Calculated properties

Calculations on LiO2 (P42/mnm, tetragonal) with RPA@r2SCAN yield a heat of formation of -0.77 eV/atom.
Calculations on Al3Co4W (I4/mmm, tetragonal) with DFT-HSE06 (remark: doubtful: it includes the strain energy of another functional's geometry) yield a heat of formation of -0.38 eV/atom.
With rVV10, we obtain for C2H5F6N2Bi (P21/c) a heat of formation of -1.04 eV/atom.
With DFT-r2SCAN, we obtain for Cd3S4Sn (Pm, monoclinic) a heat of formation of -0.62 eV/atom.
Calculations on Co5Si (Cmmm, orthorhombic) (FM) with DFT-r2SCAN (remark: doubtful: it includes the strain energy of another functional's geometry) yield a heat of formation of -0.08 eV/atom.
Calculations on ordered MoSe1.5Te0.5 (P-1, triclinic) (ordering with P-1 symmetry, 46% of pairs unlike) with rVV10 yield a heat of formation of -0.40 eV/atom.
Calculations on Cr2Co8In5Ga (I4/mmm) with SevenNet-0 (machine-learned potential) (remark: doubtful: it relaxed to a cell whose proportions differ from the given one's by over 8%) yield a heat of formation of 0.05 eV/atom.
Calculations on ordered PbZr0.5Ti0.5O3 (Fm-3m, cubic) with DFT-PBEsol yield a heat of formation of -2.47 eV/atom.